DFT results

HSE06 gives the (10-10) surface of TaCrN (P31m) (4.4 Å film) a density of states within about 0.2 eV of the Fermi level of 0.197 states/eV per atom, a spin polarisation near the Fermi level of 47.20 % and a largest spin moment on one atom of 2.781 μB.